Computed values

Formula, Case, Method, Hirshfeld charge at the Ti center of the product [e], Reaction-centre Si charge in the product by Hirshfeld partitioning [e]
the gas-phase reaction Ti(N(CH3)2)4 + cyclo[NHSiH2NHSiH2] → Ti(NHSiH2NHSiH2N(CH3)2)(N(CH3)2)3, second reactant: a molecular model of a silazane ring of two Si; surface modeled: silicon nitride, ωB97X-D3(BJ), 0.52, 0.39